H2O adsorbed on a full inhibitor layer of butyltrihydroxysilane (bound by Si(nBu)(OH)3 + NH2* → SiC4H11O3* + NH3; 3.4 per nm²) on a-Si3N4 slab terminated by NH2 (4.3 nm⁻²) and NH (4.3 nm⁻²) (1.16 nm² supercell, gas pressure 10 Pa) was studied in transition-state theory on HSE06-D3(BJ)//r2SCAN+rVV10 (remark: r2SCAN+rVV10 missed its lab check on layers' densities and losses; one patch of a glass that a learned potential made; the slab has a lower form), where its log10 of the equilibrium fractional coverage by the intact molecule, ignoring reactions (250 °C) equals -8.1.
HfCl4 adsorbed on a full inhibitor layer of CF3C2H4SH (bound by CF3C2H4SH + OH* → C3H4SF3* + H2O; 3.3 per nm²), less one molecule per cell, on amorphous HfO2 with 6.7 OH/nm² (1.19 nm² supercell, gas pressure 10 Pa) was studied in transition-state theory on rev-vdW-DF2//r2SCAN+rVV10 (remark: not checked against measurements; one patch of a glass that a learned potential made; with estimated vibrations), where its log10 of the equilibrium fractional coverage by the intact molecule, ignoring reactions (250 °C) equals -0.8.
Within transition-state theory on rev-vdW-DF2//r2SCAN+rVV10, RuO4 adsorbed on a full inhibitor layer of octylphosphonic acid (bound by OctPO3H2 → PC8H18O3* + ½ H2; 5.4 per nm²) on clean Cu(111) (1.48 nm² supercell, gas pressure 10 Pa) (remark: not checked against measurements; with estimated vibrations) is found to have a log10 of the equilibrium fractional coverage by the intact molecule, ignoring reactions (250 °C) of -9.2.
Within transition-state theory on optB88-vdW//r2SCAN+rVV10, tetrakis(dimethylamido)hafnium adsorbed on a full inhibitor layer of diethyl disulfide (bound by Et2S2 → 2 C2H5S*; 2.7 per nm²) on clean W(110) (1.48 nm² supercell, gas pressure 10 Pa) (remark: not checked against measurements; with estimated vibrations) is found to have a log10 of the equilibrium fractional coverage by the intact molecule, ignoring reactions (250 °C) of -7.0.
Within transition-state theory on optB88-vdW//r2SCAN+rVV10, MoCl5 adsorbed on a full inhibitor layer of aniline (bound by aniline + OH* → C6H6N* + H2O; 3.8 per nm²) on model ruthenium native oxide, disordered RuO2 on Ru(0001), OH density 3.8 per nm² (1.57 nm² supercell, gas pressure 10 Pa) (remark: not checked against measurements; its electronic state is in doubt; one patch of a glass that a learned potential made; the adsorbed precursor is ionized, so this holds only at about one per cell; with estimated vibrations) is found to have a log10 of the equilibrium fractional coverage by the intact molecule, ignoring reactions (400 °C) of -5.5.
Si3H8 adsorbed on Cl-terminated Si(100)-(2×1), one Cl per surface dimer atom (1.18 nm² supercell, gas pressure 10 Pa) was studied in transition-state theory on r2SCAN+rVV10 (remark: not checked against measurements), where its log10 of the equilibrium fractional coverage by the intact molecule, ignoring reactions (250 °C) equals -9.8.
H2 adsorbed on amorphous SiO2 surface with an OH density of 4.1 nm⁻² and chemisorbed O-Ru(EtCp)* formed when Ru(EtCp)(NC4H4) reacts at O-H* and releases pyrrole (1.45 nm² supercell, gas pressure 10 Pa) was studied in transition-state theory on HSE06-D3(BJ)//r2SCAN+rVV10 (remark: not checked against measurements; one patch of a glass that a learned potential made; the precursor's own reaction is doubtful; the slab has a lower form), where its log10 of the equilibrium fractional coverage by the intact molecule, ignoring reactions (250 °C) equals -6.7.
Tricarbonyl(trimethylenemethane)ruthenium adsorbed on a full inhibitor layer of diethyl disulfide (bound by Et2S2 → 2 C2H5S*; 2.8 per nm²), less one molecule per cell, on bare (100) face of TiN (1.78 nm² supercell, gas pressure 10 Pa) was studied in transition-state theory on rev-vdW-DF2//r2SCAN+rVV10 (remark: not checked against measurements; with estimated vibrations), where its log10 of the equilibrium fractional coverage by the intact molecule, ignoring reactions (250 °C) equals -7.6.
Within transition-state theory on rev-vdW-DF2//r2SCAN+rVV10, tris(acetylacetonato)ruthenium adsorbed on a full inhibitor layer of aniline (bound by aniline → C6H6N* + ½ H2; 1.9 per nm²) on clean Ru(0001) (1.57 nm² supercell, gas pressure 10 Pa) (remark: not checked against measurements; it binds more strongly between the inhibitors; rates may be too high at low temperature; with estimated vibrations) is found to have a log10 of the equilibrium fractional coverage by the intact molecule, ignoring reactions (250 °C) of -8.1.
(cyclopentadienyl)indium adsorbed on a full inhibitor layer of aniline (bound by aniline + OH* → C6H6N* + H2O; 4.5 per nm²), less one molecule per cell, on amorphous Al2O3 with 7.2 OH/nm² (1.11 nm² supercell, gas pressure 10 Pa) was studied in transition-state theory on ωB97M-V//r2SCAN+rVV10 (remark: not checked against measurements; one patch of a glass that a learned potential made; the slab has a lower form; with estimated vibrations), where its log10 of the equilibrium fractional coverage by the intact molecule, ignoring reactions (250 °C) equals -8.2.
Within transition-state theory on optB88-vdW//r2SCAN+rVV10, Mo(CO)6 adsorbed on hydroxylated wurtzite ZnO(0001), with 5.6 bridging OH per nm² (1.08 nm² cell, gas at 10 Pa) (remark: not checked against measurements; the polar slab has an unscreened field) is found to have a log10 of the equilibrium fractional coverage by the intact molecule, ignoring reactions (250 °C) of -8.3.
H2 adsorbed on MoCl5-reacted amorphous WO3 (4.1 OH/nm², tungsten native-oxide model), i.e. after O-H* + MoCl5 → O-MoCl4* + HCl (1.46 nm² supercell, gas pressure 10 Pa) was studied in transition-state theory on HSE06-D3(BJ)//r2SCAN+rVV10 (remark: not checked against measurements; one patch of a glass that a learned potential made; the precursor's own reaction is doubtful), where its log10 of the equilibrium fractional coverage by the intact molecule, ignoring reactions (250 °C) equals -6.5.